GGA-PBEsol predicts that a (010)-oriented surface of Rh5Cr (space group Cmmm) (film thickness 22.4 Å) has a net magnetic moment of 0.1 μB/atom.
SevenNet-l3i5 (machine-learned potential) predicts that Pd3Co (space group P4/mmm) has a volume of 14 Å³/atom.
r²SCAN gives a (110) film of RaTe (about 13 Å thick, with Ba for the outermost Ra) an electron affinity of 2.4 eV.
GGA-PBEsol predicts that CuTeSe (space group P213) has a density of states within about 0.4 eV of the Fermi level of 0.616 states/eV per atom.